Formula, Symmetry, System, Functional, Remark, Result
tetragonal NbSiSe, P4/nmm, -, rVV10, -, heat of formation -0.6 eV atom⁻¹
Sc3Zn2Ga, P4/mmm, "(110) surface, 9.3 Å film", vdW-DF3-opt1, doubtful: it includes the strain energy of another functional's geometry, γ_surf 1.5 J/m^2
TiMoMn4, F-43m, "neutral Mn-on-Ti antisite, 24-atom cell", r2SCAN, -, mean outward relaxation of the nearest neighbours around the defect -0.017 Å; max. displacement of host atoms 0.040 Å
tetragonal Sc5In2Al, I4/mmm, "neutral In-site vacancy, 32-atom cell", r2SCAN+SOC, -, D(E) averaged from about 0.4 eV below to about 0.4 eV above E_F 1.144 states/eV per atom
rhombohedral CsLiTlBi, R3m, "(11-20) surface, 4.9 Å film", PBEsol, -, EA 2.5 eV
triclinic W2Mo13, P-1, "(010) surface, 12.8 Å film", PBEsol, doubtful: a label or description may not fit the structure that was computed, γ_surf 3.3 J/m^2
Y2Pt3AuAl4, P-4m2, "neutral Au interstitial, 30-atom cell, from the pure elements", PET-MAD-S 1.6 (machine-learned potential), doubtful: a label or description may not fit the structure that was computed, E_form 1.5 eV
cubic ZrCoNiSn, F-43m, "substitutional Pd impurity at the Co site, 1 in 8", r2SCAN+rVV10, "doubtful: the cells may be in different spin or electronic states, so their differences needn't come from the stated change", substitutional energy -3.0 eV
orthorhombic Sc2CrSbO8, Cmmm, "substitutional Ca impurity at the Sc site, 1 in 8", DD-RSH-CAM, -, calculated energy gap between occupied and unoccupied states 0.225 eV; maximum atom-resolved spin moment 1.777 μB
monoclinic MoPAs, C2/m, "(110) surface, 11.8 Å film", LDA, -, D(E) averaged from about 0.2 eV below to about 0.2 eV above E_F 0.503 states/eV per atom
Ag2ZnIn, I4/mmm, "(100) surface, 6.2 Å film", PBEsol, doubtful, D(E) averaged from about 0.2 eV below to about 0.2 eV above E_F 0.512 states/eV per atom
BaLaCuS3, Pnma, "Cd substituting for Cu, 1 in 8", PBEsol, -, substitutional energy 1.0 eV